First-principles data

[DFT-r2SCAN] tetragonal Hf-Zr-Cu-Zn compound HfZrCuZn (No. 99): states at the Fermi level = 0.71 per eV per atom
[r2SCAN+rVV10] monoclinic Na2PaNpTe4 (sodium protactinium neptunium telluride) (No. 10): states at the Fermi level = 0.29 per eV per atom
[r2SCAN+U] rhombohedral PtCrO2 (platinum chromium oxide) (No. 166): states at the Fermi level = 0.10 per eV per atom
[DFT-r2SCAN] Ca2MgSbO6 (P21/c): states at the Fermi level = 0.45 per eV per atom
[DFT-r2SCAN] monoclinic Ag-Ga-Sn compound Ag2GaSn (No. 11): states at the Fermi level = 0.30 per eV per atom
[DFT-r2SCAN] tetragonal Y2Sc2CSb2 (No. 139): states at the Fermi level = 0.56 per eV per atom
[DFT-r2SCAN] Co3Ge (P63/mmc): states at the Fermi level = 0.86 per eV per atom
[DFT-r2SCAN] monoclinic Sc4Mo2Al3C3 (scandium molybdenum aluminum carbide) (No. 15): states at the Fermi level = 0.41 per eV per atom
[DFT-r2SCAN] orthorhombic Cu-Au-Zn compound CuAu14Zn (No. 38): states at the Fermi level = 0.26 per eV per atom
[DFT-r2SCAN] rhombohedral Sc-Mg-Zn compound ScMg2Zn9 (No. 166): states at the Fermi level = 0.36 per eV per atom
[r2SCAN+U+rVV10] triclinic AgCu2PdCl6 (silver copper palladium chloride) (No. 2): states at the Fermi level = 0.25 per eV per atom
[DFT-r2SCAN] orthorhombic Th-Cu-Al compound ThCu3Al2 (No. 65): states at the Fermi level = 0.34 per eV per atom
[DFT-r2SCAN] Mg2Pd4Ag3 (C2/m): states at the Fermi level = 0.28 per eV per atom
[DFT-r2SCAN] monoclinic Ag-Au-In compound Ag8AuIn2 (No. 12): states at the Fermi level = 0.26 per eV per atom
[DFT-r2SCAN] tetragonal Zr2TaRu5Si2 (zirconium tantalum ruthenium silicide) (No. 127): states at the Fermi level = 0.42 per eV per atom
[DFT-r2SCAN] monoclinic Ti-Mo compound TiMo3 (No. 11): states at the Fermi level = 0.58 per eV per atom
[DFT-r2SCAN] orthorhombic V12Sn3As (vanadium tin arsenide) (No. 47): states at the Fermi level = 0.90 per eV per atom
[DFT-r2SCAN] rhombohedral VRh4Ge2 (vanadium rhodium germanide) (No. 166): states at the Fermi level = 0.26 per eV per atom
[DFT-r2SCAN] MnAl2Si (P63/mmc): states at the Fermi level = 0.30 per eV per atom
[DFT-r2SCAN] tetragonal La-Sc-Pd compound LaSc2Pd3 (No. 123): states at the Fermi level = 0.81 per eV per atom
[DFT-r2SCAN] tetragonal ScTiGe (scandium titanium germanide) (No. 139): states at the Fermi level = 0.52 per eV per atom
[DFT-r2SCAN] tetragonal Nb8Fe2PdSb4 (niobium iron palladium antimonide) (No. 121): states at the Fermi level = 0.39 per eV per atom
[DFT-r2SCAN] cubic V-Cr-Co-Ga compound V2CrCo3Ga2 (No. 224): states at the Fermi level = 0.31 per eV per atom
[DFT-r2SCAN] tetragonal Ca-Rh-Sn compound CaRhSn5 (No. 123): states at the Fermi level = 0.31 per eV per atom